Calculated properties

Q: What does r2SCAN meta-GGA give for the neutral sulfur vacancy (VS) in orthorhombic Sc$_{2}$SeS$_{2}$ (Fddd) (at the S-rich extreme)?
A: The defect formation enthalpy ΔH$_{f}$ is 3.96 eV.

Task: estimate the r2SCAN meta-GGA result for orthorhombic CdInGaO$_{4}$ (Cmcm).
Answer: K$_{0}$ 155 GPa